Simulation summary

Cs2RbI3 [Immm], (100) surface, 5.3 Å film / HSE / mean distance to the closest neighbouring atom: 3.612 Å / z_max − z_min of the slab's atomic positions: 2.654 Å / separation of the closest pair of atoms: 3.524 Å
TlCuBiCl6 [C2] / GGA-PBEsol / magnetic moment: 0.11 μB per atom
AlIn7 [P-6m2] / PET-MAD-S 1.6 (machine-learned potential) / volume: 24.9 Å³/atom
NbW4S10 [Cm], sheet, 2 layers / HSE06+D3(BJ) / N(E) within ~0.2 eV of E_F: 0.189 states/eV per atom
Ba5SeS3Te [Imm2] / GGA-PBEsol / mixing energy relative to Ba5Se4Te and Ba5S4Te in the Immm structure: 5.888 meV atom⁻¹ / harmonic mean of the directional hole effective masses: 0.542 m_e
Mg3Hg2ZnTe6 [P3m1], substitutional As on the Te site (As_Te) (next to 4 Hg), 1 out of 18 / PBE0 (remark: doubtful: a missing or small moment may come from starting with too little spin, or none) / total spin moment per cell: 0.000 μB / maximum site-projected spin moment: 0.000 μB
Zr3GeO8 [I-42m], substitutional Re on the Ge site (Re_Ge), 1 out of 4 / DD-r2SCANH (remark: doubtful: differences from other cells or methods may come from unequal k-meshes, smearings or other settings) / maximum site-projected spin moment: 0.556 μB
AuSbTe2 [Cmmm] / AM05 / N(E) within ~0.4 eV of E_F: 0.484 states/eV per atom
IrPTe(001) [P21/c], thickness t = 12.1 Å / vdW-DF-C09 / valence band maximum below the vacuum level: 4.72 eV
V3Se4 [C2/m] / HISS (remark: not the ground state) / maximum site-projected spin moment: 2.048 μB
Rh2CuAl3 [P2/m] / r2SCAN+rVV10 (remark: doubtful: the cells may differ in a second way, such as a distortion that only some of them made, so their differences needn't come from the stated change) / N(E) within ~0.4 eV of E_F: 0.368 states/eV per atom
Ti3MoSi4 [Cmc21] / HSE / computed band gap E_g: 0.00 eV
AgCu2 [P3112], (11-20) surface, 8.4 Å film / mBEEF / N(E) within ~0.2 eV of E_F: 0.263 states/eV per atom
MoIr, (110) film, about 10 Å thick ({100} on the underlying cubic axes), with Co for the outermost Ir / vdW-DF (remark: doubtful) / maximum site-projected spin moment: 0.704 μB
CsRbBi2S4(100) [C2], thickness t = 7.8 Å / DFT-LDA / valence band maximum below the vacuum level: 4.28 eV
Ba2Au [I4/mmm], La substituting for Ba, 1 in 18 / r²SCAN / lattice constant a: 4.047 Å / unit cell dimension c: 15.15 Å / ⟨d_NN⟩ (dopant site, 9-fold coordination): 3.590 Å / lattice volume change on a per-atom basis: -1.413 %
SrPdRuGe2 [I-4m2] / GGA-PBEsol (remark: without LO-TO splitting) / ω_max(Γ): 253 cm^-1
Ta3WRu2(101) [P4/mmm], thickness t = 9.0 Å / PET-MAD-S 1.6 (machine-learned potential) / surface energy: 3.22 J m-2
Zr2PtGe2(100) [P4/mbm], thickness t = 13.1 Å / r2SCAN+SOC / N(E) within ~0.2 eV of E_F: 0.475 states/eV per atom
CoCrP2(001) [P21/m], thickness t = 17.3 Å / HSE03 (remark: doubtful: the cells may be in different spin or electronic states, so their differences needn't come from the stated change) / work function: 5.47 eV
Ti3Co3NiPtAl2 [Cm] / PET-OMat-S (machine-learned potential) / transverse sound velocity v_t of the polycrystalline aggregate: 2.648 km/s / elastic-constant Debye temperature T_D: 373.4 K
wolframite InTaO4 [P2/c] / GGA-PBEsol / Γ-point frequency of the computational cell's topmost phonon branch: 803.9 cm^-1
MgCdZn3Te5 [Imm2] / GGA-PBEsol / lowest Γ-point phonon frequency excluding acoustic modes (imaginary reported as negative): 30.16 cm^-1
TiPdCuIn(110) [F-43m], thickness t = 6.7 Å / TASK / computed band gap E_g: 0.00 eV